PBE0-D3(BJ)//ωB97X-D3(BJ) run on gaseous CH3CO, name: acetyl radical (remark: this method's mean absolute error is over its lab check's limit) finished: adiabatic electron affinity = 0.26 eV
B2GP-PLYP-D3(BJ)//ωB97X-D3(BJ) run on gaseous CuCl(PMe3), name: chloro(trimethylphosphine)copper (remark: not checked against measurements; the ion is at best metastable; a dipole-bound anion wouldn't show in this basis) finished: adiabatic electron affinity = -0.68 eV
CCSD(T)//ωB97X-D3(BJ) run on gaseous AlH2(OtBu), name: (tert-butoxo)dihydridoaluminium (remark: not checked against measurements; the ion is at best metastable) finished: adiabatic electron affinity = 0.11 eV, anion vertical detachment energy = 0.90 eV
B2GP-PLYP-D3(BJ)//ωB97X-D3(BJ) run on gaseous Ni(CO)3(CNMe), name: tricarbonyl(methyl isocyanide)nickel (remark: not checked against measurements; the double hybrid and the other functionals disagree; spin-contaminated; the ion is at best metastable; a dipole-bound anion wouldn't show in this basis) finished: adiabatic electron affinity = -1.05 eV
B2GP-PLYP-D3(BJ)//ωB97X-D3(BJ) run on gaseous GaH, name: gallium monohydride (remark: not checked against measurements; more diffuse functions might bind the anion more) finished: adiabatic electron affinity = 0.06 eV, anion vertical detachment energy = 0.06 eV
ωB97M-V//ωB97X-D3(BJ) run on gaseous AlCl2(C2H4), name: dichloro(ethylene)aluminium (remark: not checked against measurements) finished: adiabatic electron affinity = 2.12 eV
ωB97M-V//ωB97X-D3(BJ) run on gaseous C4H8N (SMILES [CH]1CCCN1) (remark: not checked against measurements; the ion is at best metastable) finished: adiabatic electron affinity = -0.37 eV
CCSD(T)//ωB97X-D3(BJ) run on gaseous TeS2, name: tellurium disulfide (remark: spin-contaminated) finished: adiabatic electron affinity = 2.64 eV
CCSD(T)//ωB97X-D3(BJ) run on gaseous SiH3I, name: iodosilane (remark: not checked against measurements) finished: adiabatic electron affinity = 0.31 eV, anion vertical detachment energy = 1.89 eV
r2SCAN-D4//ωB97X-D3(BJ) run on gaseous BMe3(PH3), name: trimethyl(phosphine)boron (remark: not checked against measurements; the ion is at best metastable; a dipole-bound anion wouldn't show in this basis) finished: adiabatic electron affinity (the anion is in loosely held pieces) = 0.15 eV
ωB97M-V//ωB97X-D3(BJ) run on gaseous NiMe, name: methylnickel (remark: not checked against measurements; a ground state's spin is unsure) finished: adiabatic electron affinity = 0.37 eV, anion vertical detachment energy = 0.41 eV
ωB97M-V//ωB97X-D3(BJ) run on gaseous SnH(NMe3), name: hydrido(trimethylamine)tin (remark: not checked against measurements) finished: adiabatic electron affinity (the anion is in loosely held pieces) = 0.42 eV
ωB97M-V//ωB97X-D3(BJ) run on gaseous (CH3)3CCO2 (remark: not checked against measurements) finished: adiabatic electron affinity = 3.34 eV
B2GP-PLYP-D3(BJ)//ωB97X-D3(BJ) run on gaseous ZrCl2Br, name: bromodichlorozirconium (remark: not checked against measurements; a ground state's spin is unsure) finished: adiabatic electron affinity = 1.33 eV, anion vertical detachment energy = 1.42 eV
CCSD(T)//ωB97X-D3(BJ) run on gaseous CH2NH2, name: aminomethyl radical (remark: the ion is at best metastable) finished: adiabatic electron affinity = -0.50 eV
r2SCAN-D4//ωB97X-D3(BJ) run on gaseous MoF(NH2), name: amidofluoromolybdenum (remark: not checked against measurements; a ground state's spin is unsure) finished: adiabatic electron affinity = 0.46 eV, anion vertical detachment energy = 0.50 eV
B2GP-PLYP-D3(BJ)//ωB97X-D3(BJ) run on gaseous Ta(NEtMe)2, name: bis(ethylmethylamido)tantalum (remark: not checked against measurements; a ground state's spin is unsure; spin-contaminated) finished: adiabatic electron affinity = -0.11 eV, anion vertical detachment energy = 0.17 eV
B2GP-PLYP-D3(BJ)//ωB97X-D3(BJ) run on gaseous Si(vinyl)F3, name: trifluoro(vinyl)silane (remark: not checked against measurements; the ion is at best metastable; a dipole-bound anion wouldn't show in this basis) finished: adiabatic electron affinity = -0.16 eV
B2GP-PLYP-D3(BJ)//ωB97X-D3(BJ) run on gaseous GaO, name: gallium monoxide finished: adiabatic electron affinity = 2.75 eV
B2GP-PLYP-D3(BJ)//ωB97X-D3(BJ) run on gaseous SbH2Ph, name: dihydrido(phenyl)antimony (remark: not checked against measurements; the ion is at best metastable) finished: adiabatic electron affinity = -0.40 eV, anion vertical detachment energy = 0.67 eV
B2GP-PLYP-D3(BJ)//ωB97X-D3(BJ) run on gaseous Zr(vinyl)(OMe)3, name: trimethoxo(vinyl)zirconium (remark: not checked against measurements; the ion is at best metastable) finished: adiabatic electron affinity = -0.41 eV, anion vertical detachment energy = 0.60 eV
B2GP-PLYP-D3(BJ)//ωB97X-D3(BJ) run on gaseous NbMe, name: methylniobium (remark: not checked against measurements; a ground state's spin is unsure; spin-contaminated) finished: adiabatic electron affinity = 0.59 eV, anion vertical detachment energy = 0.58 eV
ωB97M-V//ωB97X-D3(BJ) run on gaseous Co(N2), name: (dinitrogen)cobalt (remark: not checked against measurements; a ground state's spin is unsure; spin-contaminated) finished: adiabatic electron affinity = 0.56 eV
r2SCAN-D4//ωB97X-D3(BJ) run on gaseous SiH3(SMe), name: (methanethiolato)silane (remark: not checked against measurements; the ion is at best metastable) finished: adiabatic electron affinity (the anion is in loosely held pieces) = 0.12 eV, anion vertical detachment energy (the anion is in loosely held pieces) = 3.18 eV